DFT results

crystal  case  method  remark  isotropic ¹⁰¹Ru hyperfine coupling a [MHz]  axial ¹⁰¹Ru hyperfine coupling b (A∥ = a + 2b) [MHz]
monoclinic zirconium oxide  Ru dopant on a Zr site, charge +1, spin 3/2, about C1 symmetry, nucleus: Ru with 6 O at 1.87 to 2.06 Å, part of the defect and with the most spin  r2SCAN on HSE06 geometries  transition-metal guests' couplings missed their lab check; the orbital term is left out, and may be large  64.5  -1.82